Computed values

scalar-relativistic r2SCAN run on an isolated pair of neutral Y and Pt atoms, lowest electronic state found finished: energy spacing of the two most stable electronic configurations identified at an interatomic distance of 1.4 Å = 0.09 eV, energy spacing of the two most stable electronic configurations identified at an interatomic distance of 1.5 Å = 0.32 eV, energy spacing of the two most stable electronic configurations identified at an interatomic distance of 1.6 Å = 0.56 eV